Computed values

Task: estimate the Stillinger-Weber (force field) result for 4H-zinc sulfide (ε_biax = -2.25% in the (0001) plane, all other strains zero).
Answer: lowest optical phonon frequency at Γ (imaginary shown as negative) 66.87 1/cm

Q: What does PBEsol+D3 give for Cd4S3Te [P3m1, no. 156]?
A: The lowest optical phonon frequency at Γ (imaginary shown as negative) is 18.60 1/cm.